First-principles data

- Ga5N4Sb (space group Imm2), on the lattice of Ga5N4As: r2SCAN (remark: without LO-TO splitting) highest zone-center phonon 675 cm⁻¹
- NbLuS4 (space group C2/c): r2SCAN electron effective mass 0.40 electron masses
- Rh5Mg (space group R32): PET-OMat-S (machine-learned potential) shear modulus (Hill average) 80.59 GPa, Young's modulus (Hill average) 211.5 GPa, elastic constant C11 314.9 GPa, elastic constant C12 111.3 GPa, elastic constant C13 127.0 GPa, elastic constant C33 329.4 GPa
- K2TiH6 (space group P-62m), on the lattice of K2HfH6: DD-r2SCANH computed band gap 4.7 eV
- SnZr2S2Se4 (space group P3m1): rVV10 bulk modulus 36 GPa
- Hf4SbAs3Bi4 (space group I4mm): PBEsol highest zone-centre vibration of the computed cell 188.5 cm⁻¹
- WN (space group P63mc): HSE06 computed band gap 0.0 eV
- Cu3C (space group R-3c), on the lattice of Ni3C: PBEsol computed band gap 0.0 eV
- In2AgLiSe3Te (space group P1): r2SCAN lowest optical phonon at the zone centre (negative if imaginary) 38.24 cm⁻¹
- Pt2NbTaS6Se2 (space group Cm), -3% biaxial strain in the (001) plane: rVV10 density of states within about 0.4 eV of the Fermi level 0.395 states/eV per atom, energy relative to the unstrained cell 12.82 meV/atom, mean in-plane stress, positive in tension -3.509 GPa
- TiPtCu4 (space group F-43m), +1.5% shear strain between [110] and [001]: r2SCAN density of states within about 0.2 eV of the Fermi level 0.373 states/eV per atom, energy relative to the unstrained cell 0.567 meV/atom, shear stress 1.019 GPa
- Li2RuSc3 (space group P4/mmm): PBEsol density of states within about 0.4 eV of the Fermi level 0.948 states/eV per atom, spin polarisation near the Fermi level 2.01 %, highest zone-centre vibration of the computed cell 351.5 cm⁻¹, largest spin moment on one atom 0.093 μB